{"formula": "Ti3TaFe2", "sg": "P4/mmm", "xc": "DFT-r2SCAN", "average interband ε₂ between 800 and 2500 nm": 42}